Computed values

CoGeTe in Pbca
functional: HISS+SOC
remark: doubtful: the k-points may have missed a band edge, or a crossing of bands
calculated bandgap energy: 1.12 eV
measured: band gap = 0.6 eV (orthorhombic, approximate)

NaMnSi2O6 in C2/c, (110) surface, 12.6 Å film
functional: PBEsol+DMFT
calculated bandgap energy: 1.61 eV